Computed values

## ordered Sn0.4Ge0.2Si0.4 (No. 12), (110) surface, 8.2 Å film, hydrogen-capped
HSE06 results
remark: doubtful: it includes the strain energy of another functional's geometry
surface energy relative to the bulk and H2 molecules: 0.285 J/m²

## MgZn5Sc3As6 (R3)
HSE06 results
remark: doubtful: it includes the strain energy of another functional's geometry
energy of formation: -0.64 eV/atom

## Sr2Bi2O2Te3 (C2/m), (010) surface, 8.5 Å film
HISS+SOC results
remark: doubtful: it includes the strain energy of another functional's geometry
surface energy: 0.40 J/m2

## orthorhombic PbCsBr3
revTPSS results
remark: doubtful: it includes the strain energy of another functional's geometry
energy of formation: -1.41 eV/atom